First-principles data

* HfNb3C4 (space group R-3m, No. 166), Zr substitutional on Hf (ZrHf), site fraction 1/4: PBE energy of substitution 0.19 eV
* Li3BS3 (space group Pnma, No. 62), Si substitutional on B (SiB), site fraction 1/4: PET-OMat-S (machine-learned potential) energy of substitution 0.74 eV
* MnSiN2 (space group Pna21, No. 33), Sb substitutional on Si (SbSi), site fraction 1/8: PBEsol energy of substitution 5.70 eV
* Ge5Si (space group P3m1, No. 156), Al substitutional on Si (AlSi), site fraction 1/4: LDA energy of substitution 0.30 eV
* WSeTe (space group P3m1, No. 156), Sc substitutional on W (ScW) (site 1 of 4), site fraction 1/12: PBE+D3(BJ) energy of substitution -1.27 eV
* In2Ga2Se3Te (space group P3m1), Mn substituting for In (site 1 of 2), 1 in 8: rSCAN (remark: doubtful: it includes the strain energy of another functional's geometry) energy of substitution 0.55 eV
* 4H-SiC, N substitutional on C (NC) (site 1 of 2), site fraction 1/16: PET-OMAD-S (machine-learned potential) energy of substitution -1.39 eV
* HfSnO4 (space group Cmmm, No. 65), Ta substitutional on Hf (TaHf), 1-in-4 doping, with -0.8% equibiaxial strain parallel to (010), a {110} plane of the underlying tetragonal lattice: PBE (remark: doubtful: it includes the strain energy of another functional's geometry) energy of substitution 2.65 eV
* Ba2SrZr3O9 (space group P4/mmm), La substituting for Ba, 1 in 4: PBE (remark: doubtful) energy of substitution 0.87 eV
* PbSiGe2 (space group R3m, No. 160), P substitutional on Ge (PGe) (next to 1 Pb and 3 Si), site fraction 1/14: PET-OMat-S (machine-learned potential) energy of substitution 0.42 eV
* CdSnS3 (space group R32, No. 155), Bi substitutional on Sn (BiSn), site fraction 1/6: MACE-MPA-0 (machine-learned potential) energy of substitution 0.50 eV
* ordered Sn0.3125Ge0.0625Si0.625 (space group P2, No. 3), Ga substitutional on Sn (GaSn) (site 2 of 4), site fraction 1/10: r2SCAN energy of substitution -0.10 eV